Computed values

HSE predicts that oxygen interstitial near the heterointerface of an amorphous HfO₂ film on amorphous InGaZn₄O₇ (interface 2, depth 1.6 Å (a-HfO₂), coordinated by 1 O at charge +2 and by 1 Hf, 1 In, 2 Zn at charge -2) (remark: one site in one model; the glass itself may hold the carrier; its depth differs with its charge; this method missed its lab check; includes rebonding) has a vertical defect level above the valence band edge of amorphous InGaZn₄O₇, charge state +2 to +1 of 2.94 eV, an ionic relaxation energy in charge state +1 after a vertical transition from charge state +2 of 1.99 eV and a mass-weighted displacement ΔQ between charge states +2 and +1 of 6.7 amu^½ Å.
HSE predicts that a regular O atom (as a self-trapping site) near the interface of amorphous Al2O3 on amorphous InGaZn4O7 (a-InGaZn₄O₇ side, 5.6 Å from interface 1, local coordination 1 In + 2 Zn) (remark: one site in one model; the glass itself may hold the carrier; this method missed its lab check) has a vertical defect level above the valence band edge of amorphous InGaZn₄O₇, charge state +1 to 0 of 0.85 eV, an ionic relaxation energy in charge state 0 after a vertical transition from charge state +1 of 0.67 eV and a mass-weighted displacement ΔQ between charge states +1 and 0 of 2.9 amu^½ Å.